Within DFT (PBE), a neutral nickel vacancy in NiAsP (Pca21) (periodic cell with 24 atoms) is found to have an electronic density of states near the Fermi level (within about 0.4 eV) of 0.355 states/eV per atom.

Within MEAM (force field), the (001) surface of rock-salt TiN (Fm-3m) (10.6 Å film) is found to have a surface energy per unit area of 1.3 J/m^2.

A substitutional antimony impurity at the selenium site (site 2 of 2) in SnPt3S6Se2 (P3m1) (1 in every 6 substituted) was studied in PET-OMat-S+D3(BJ) (machine-learned potential), where its substitution energy equals 0.5 eV.

the lutetium oxyfluoride(0001) surface (R-3m) (18.6-Å-thick slab) was studied in PBEsol+D3(BJ), where its surface energy per unit area equals 1.6 J/m^2.